Computed values

amorphous GaZnO_x (Ga/Zn = 1/1), O atom (bonded to 1 Ga and 3 Zn; to 4 Zn without the defect; 3.03 Å from the defect) at an O vacancy (charge +2; the missing O was bonded to 2 Ga and 1 Zn; nearest metals Zn at 2.5 Å, Ga at 2.9 Å, Ga at 2.9 Å, Zn at 2.9 Å and Ga at 3.1 Å) | r²SCAN (remark: not checked against measurements; a learned potential made the glass; includes a lasting rearrangement of the glass; without the cell's charged background, about 0.2 eV higher per unit of positive charge; with the core hole its sign may differ) | ΔEB(O 1s, initial state) with respect to the pristine-film O average: 0.22 eV | O 1s binding energy shift without final-state effects, relative to the same atom in the absence of the defect: 0.80 eV
non-crystalline InGaZnO₄ formed by cooling at 3 kelvin per picosecond, O vacancy holding one H (charge -1; with two electrons trapped on metals) | r²SCAN (remark: not checked against measurements; a learned potential made the glass; without the cell's charged background, about 0.2 eV higher per unit of positive charge; with the core hole its sign may differ; some sites may ionize in a larger cell; some sites include a lasting rearrangement of the glass; most sites are probably less stable than at charge +1) | initial-state O 1s ⟨EB(with defect) − EB(without defect)⟩ over the same O atoms within 4 Å of the defect (average of 29 sites): -0.10 eV | initial-state O 1s binding energy shift (averaged over O atoms within 4 Å of the defect, relative to the same atoms in the defect-free structure, minimum of 29 sites): -0.21 eV | initial-state ΔEB(O 1s) (mean for the defect's O neighbors within 4 Å, referenced to the same atoms in the defect-free cell, highest of 29 sites): 0.09 eV
amorphous Ga-Zn oxide (Ga:Zn = 1:2), O atom (bonded to 1 Ga and 2 Zn; 2.97 Å from the defect) at interstitial H (charge -1; as a hydroxyl; nearest metals Ga at 2.4 Å, Zn at 2.4 Å, Zn at 2.5 Å, Zn at 2.6 Å and Zn at 2.7 Å) | r²SCAN (remark: not checked against measurements; a learned potential made the glass; metals trap two of the electrons, and in HSE06 such forms are almost never as stable as charge +1; without the cell's charged background, about 0.2 eV higher per unit of positive charge; with the core hole its sign may differ) | ΔEB(O 1s, initial state) with respect to the pristine-film O average: -0.37 eV | O 1s binding energy shift without final-state effects, relative to the same atom in the absence of the defect: -0.17 eV
amorphous GaZnO_x (Ga/Zn = 2/1), O atom (bonded to 3 Ga; 3.72 Å from the defect) at an O vacancy holding one H (charge +1; as H on metal; the missing O was bonded to 2 Ga and 2 Zn; nearest metals Ga at 1.7 Å, Ga at 2.2 Å, Zn at 2.5 Å, Zn at 2.5 Å and Zn at 2.9 Å) | r²SCAN (remark: not checked against measurements; a learned potential made the glass; without the cell's charged background, about 0.2 eV higher per unit of positive charge; with the core hole its sign may differ) | ΔEB(O 1s, initial state) with respect to the pristine-film O average: 0.67 eV | O 1s binding energy shift without final-state effects, relative to the same atom in the absence of the defect: 0.14 eV
amorphous In-Ga-Zn oxide (In:Ga:Zn = 1:2:1), O atom (neighbours Ga at 1.83 Å (which has 3 O), Ga at 1.85 Å (5 O), Ga at 1.89 Å (5 O); 2.56 Å from the defect) at an O vacancy holding two H (charge 0; as two H on metals; the missing O was bonded to 2 Ga and 1 Zn; nearest metals Zn at 1.7 Å, Ga at 1.9 Å, Ga at 2.1 Å, Ga at 3.1 Å and Zn at 3.3 Å) | r²SCAN (remark: not checked against measurements; a learned potential made the glass; with the core hole its sign may differ) | ΔEB(O 1s, initial state) with respect to the pristine-film O average: -0.04 eV | O 1s binding energy shift without final-state effects, relative to the same atom in the absence of the defect: -0.28 eV
amorphous InZnO_x (In/Zn = 2/1), O atom (bonded to 2 In and 2 Zn; 2.78 Å from the defect) at an O vacancy holding one H (charge +1; as H on metal; the missing O was bonded to 4 In and 1 Zn; nearest metals Zn at 2.1 Å, In at 2.3 Å, In at 2.3 Å, In at 2.5 Å and In at 2.7 Å) | r²SCAN (remark: not checked against measurements; a learned potential made the glass; without the cell's charged background, about 0.2 eV higher per unit of positive charge; with the core hole its sign may differ) | ΔEB(O 1s, initial state) with respect to the pristine-film O average: 0.31 eV | O 1s binding energy shift without final-state effects, relative to the same atom in the absence of the defect: 0.17 eV
amorphous In-Ga oxide (In:Ga = 2:1), O atom (bonded to 3 In; 3.99 Å from the defect) at interstitial H (charge -1; as a hydroxyl; nearest metals Ga at 2.4 Å, In at 2.7 Å, In at 2.8 Å, Ga at 2.8 Å and In at 3.0 Å) | r²SCAN (remark: not checked against measurements; a learned potential made the glass; it may ionize in a larger cell; metals trap two of the electrons, and in HSE06 such forms are almost never as stable as charge +1; without the cell's charged background, about 0.2 eV higher per unit of positive charge; with the core hole its sign may differ) | ΔEB(O 1s, initial state) with respect to the pristine-film O average: -0.43 eV | O 1s binding energy shift without final-state effects, relative to the same atom in the absence of the defect: 0.16 eV
amorphous GaZnO_x (Ga/Zn = 5/1), O atom (bonded to 3 Ga; 3.90 Å from the defect) at an O vacancy holding two H (charge +2; as one H on metal and a hydroxyl; the missing O was bonded to 2 Ga and 1 Zn; nearest metals Ga at 1.8 Å, Ga at 2.1 Å, Zn at 2.5 Å, Ga at 2.9 Å and Ga at 3.1 Å) | r²SCAN (remark: not checked against measurements; a learned potential made the glass; without the cell's charged background, about 0.2 eV higher per unit of positive charge; with the core hole its sign may differ) | ΔEB(O 1s, initial state) with respect to the pristine-film O average: 0.20 eV | O 1s binding energy shift without final-state effects, relative to the same atom in the absence of the defect: 0.00 eV
amorphous InGaZnO_x (In/Ga/Zn molar ratio 2/1/3), O atom (neighbours Zn at 1.99 Å (which has 4 O), In at 2.12 Å (4 O), In at 2.19 Å (6 O), In at 2.29 Å (5 O); 2.43 Å from the defect) at an O vacancy holding one H (charge +1; as H on metal; the missing O was bonded to 4 In; nearest metals In at 2.1 Å, In at 2.2 Å, In at 2.4 Å, In at 2.7 Å and Zn at 3.0 Å) | r²SCAN (remark: not checked against measurements; a learned potential made the glass; without the cell's charged background, about 0.2 eV higher per unit of positive charge; with the core hole its sign may differ) | ΔEB(O 1s, initial state) with respect to the pristine-film O average: 0.65 eV | O 1s binding energy shift without final-state effects, relative to the same atom in the absence of the defect: 0.57 eV
amorphous InGaZnO_x (In/Ga/Zn molar ratio 3/2/1), O atom (bonded to 2 In and 2 Ga; to 1 In and 2 Ga without the defect; 2.37 Å from the defect) at interstitial H (charge -1; as H on metal; nearest metals Ga at 1.7 Å, Ga at 1.9 Å, Ga at 2.8 Å, Ga at 2.9 Å and In at 3.3 Å) | r²SCAN (remark: not checked against measurements; a learned potential made the glass; usually not the lowest form at this charge; without the cell's charged background, about 0.2 eV higher per unit of positive charge; with the core hole its sign may differ) | ΔEB(O 1s, initial state) with respect to the pristine-film O average: -0.12 eV | O 1s binding energy shift without final-state effects, relative to the same atom in the absence of the defect: 0.07 eV
amorphous InZnO_x (In/Zn = 1/2), O atom (bonded to 1 In and 3 Zn; 3.16 Å from the defect) at an O vacancy (charge +2; the missing O was bonded to 1 In and 3 Zn; nearest metals Zn at 1.8 Å, In at 2.5 Å, Zn at 2.5 Å, Zn at 2.6 Å and In at 3.3 Å) | r²SCAN (remark: not checked against measurements; a learned potential made the glass; includes a lasting rearrangement of the glass; without the cell's charged background, about 0.2 eV higher per unit of positive charge; with the core hole its sign may differ) | ΔEB(O 1s, initial state) with respect to the pristine-film O average: 0.15 eV | O 1s binding energy shift without final-state effects, relative to the same atom in the absence of the defect: 0.24 eV
Ga₂O₃ in the amorphous phase, O atom (bonded to 2 Ga; to 3 Ga without the defect; 2.53 Å from the defect) at an O vacancy (charge +2; the missing O was bonded to 3 Ga; nearest metals Ga at 2.4 Å, Ga at 2.5 Å, Ga at 2.7 Å, Ga at 3.1 Å and Ga at 3.7 Å) | r²SCAN (remark: not checked against measurements; a learned potential made the glass; includes a lasting rearrangement of the glass; without the cell's charged background, about 0.2 eV higher per unit of positive charge; with the core hole its sign may differ) | ΔEB(O 1s, initial state) with respect to the pristine-film O average: -0.10 eV | O 1s binding energy shift without final-state effects, relative to the same atom in the absence of the defect: -0.12 eV